Calculated properties

We ran r²SCAN+rVV10 on LiEr3In4 in P4/mmm and found that its volume is 23 Å³ per atom. When Co₄Mn₃Ge in R3̄m, rhombohedral is calculated with r2SCAN, the volume is 11 Å³ per atom.